Rh(100) with one top-layer Rh atom replaced by Mo by rev-vdW-DF2 (remark: this method missed its lab check on pure metals) => substitution energy (Mo taken from solid Mo, Rh returned to solid Rh) -0.26 eV, segregation energy (from the like site 3.7 Å deep, negative if this site is favored) 0.56 eV
Si-terminated C54-TiSi2(111) with one outermost-layer Si atom replaced by Zn, axes a < b < c by RPBE on rescaled rev-vdW-DF2 geometries (remark: the same calculation in rev-vdW-DF2 missed its lab check on pure metals; the clean surface is partly reconstructed) => substitution energy (Zn taken from solid Zn, Si returned to solid Si) 0.38 eV, segregation energy (from the like site 4.4 Å deep, negative if this site is favored) -0.50 eV
substitutional Cu impurity at a lattice site 2.1 Å beneath the (0001) surface of Ru by r2SCAN+rVV10 on rescaled rev-vdW-DF2 geometries (remark: the same calculation in rev-vdW-DF2 missed its lab check on pure metals) => substitution energy (Cu taken from solid Cu, Ru returned to solid Ru) 0.94 eV, segregation energy (from the like site 4.2 Å deep, negative if this site is favored) 0.11 eV
substitutional Mo at a lattice site 2.2 Å below the stepped Ir(211) surface by r2SCAN+rVV10 on rescaled rev-vdW-DF2 geometries (remark: the same calculation in rev-vdW-DF2 missed its lab check on pure metals) => substitution energy (Mo taken from solid Mo, Ir returned to solid Ir) -1.46 eV, segregation energy (from the like site 4.6 Å deep, negative if this site is favored) -0.32 eV
Si in place of one Mo atom 4.0 Å below the stepped Mo(321) surface by BEEF-vdW on rescaled rev-vdW-DF2 geometries (remark: the same calculation in rev-vdW-DF2 missed its lab check on pure metals) => substitution energy (Si taken from solid Si, Mo returned to solid Mo) -0.38 eV
Br in place of one Si atom 4.5 Å below the Si-terminated hexagonal MoSi2(10-11) surface by RPBE on rescaled rev-vdW-DF2 geometries (remark: the same calculation in rev-vdW-DF2 missed its lab check on pure metals) => substitution energy (Br taken from gaseous HBr minus ½ H2, Si returned to solid Si) 4.86 eV
substitutional As at the Si site 0.3 Å below the Ni/Si-terminated NiSi(111) surface, axes b < a < c by rev-vdW-DF2 (remark: this method missed its lab check on pure metals) => substitution energy (As taken from gaseous AsH3 minus 3/2 H2, Si returned to solid Si) -1.08 eV, segregation energy (from the like site 4.9 Å deep, negative if this site is favored) -0.94 eV
substitutional In at the Sc site 2.6 Å below the Al/Sc-terminated Al3Sc(111) surface, In relaxes off the site by RPBE on rescaled rev-vdW-DF2 geometries (remark: the same calculation in rev-vdW-DF2 missed its lab check on pure metals) => substitution energy (In taken from gaseous InH3 minus 3/2 H2, Sc returned to solid Sc) 0.93 eV, segregation energy (from the like site 4.9 Å deep, negative if this site is favored) -0.67 eV